When the gas-phase dissociation In(SiMe3)Cl2⁺ → In(SiMe3)Cl + Cl⁺ is calculated with ωB97M-V//ωB97X-D3(BJ) (remark: not checked against measurements), the ΔE_diss(0 K) is 8.31 eV.
We ran ωB97M-V//ωB97X-D3(BJ) on the gas-phase dissociation PCl2(NHtBu)⁺ → PCl2⁺ + NHtBu (remark: not checked against measurements; the ion is at best metastable) and found that its ΔE_diss(0 K) is 3.24 eV.
When the gas-phase dissociation InCl3(NH3)⁻ → InCl2(NH3)⁻ + Cl is calculated with ωB97M-V//ωB97X-D3(BJ) (remark: not checked against measurements), the ΔE_diss(0 K) is 2.81 eV.
When the gas-phase dissociation SiH3(dmae)⁺ (rearranged) → SiH2(dmae)⁺ + H (dmae: 2-dimethylaminoethoxo) is calculated with ωB97M-V//ωB97X-D3(BJ) (remark: not checked against measurements), the ΔE_diss(0 K) is 0.56 eV.
We ran ωB97M-V//ωB97X-D3(BJ) on the breakup of the free negative ion ReO2Br⁻ into ReOBr and O⁻ fragments (remark: not checked against measurements) and found that its ΔE_diss(0 K) is 7.73 eV.
When the gas-phase dissociation MoCl2(OEt)⁻ → MoCl2 + OEt⁻ is calculated with ωB97M-V//ωB97X-D3(BJ) (remark: not checked against measurements), the ΔE_diss(0 K) is 3.98 eV.
We ran ωB97M-V//ωB97X-D3(BJ) on the gas-phase dissociation ZnEt(vinyl)⁺ → ZnEt + C2H3⁺ (remark: not checked against measurements) and found that its ΔE_diss(0 K) is 3.34 eV.
We ran ωB97M-V//ωB97X-D3(BJ) on bond cleavage in the gas-phase Ba(OH) anion yielding neutral Ba and the OH anion (remark: not checked against measurements) and found that its ΔE_diss(0 K) is 3.35 eV.
We ran ωB97M-V//ωB97X-D3(BJ) on the gas-phase dissociation GeF2(OH)⁺ → GeF2⁺ + OH (remark: not checked against measurements) and found that its ΔE_diss(0 K) is 4.14 eV.
We ran ωB97M-V//ωB97X-D3(BJ) on the gas-phase dissociation IrCp(PF3)⁺ → Ir(PF3)⁺ + Cp (remark: not checked against measurements) and found that its ΔE_diss(0 K) is 4.57 eV.
When the gas-phase fragmentation [SnF3(OH)]⁺ → [SnF3]⁺ + OH is calculated with ωB97M-V//ωB97X-D3(BJ) (remark: not checked against measurements), the ΔE_diss(0 K) is 1.66 eV.
When the gas-phase dissociation Hacac⁺ → acac + H⁺ (parent molecule: acetylacetone (enol), acac: the neutral radical of the acetylacetonato ligand) is calculated with ωB97M-V//ωB97X-D3(BJ) (remark: not checked against measurements), the ΔE_diss(0 K) is 8.82 eV.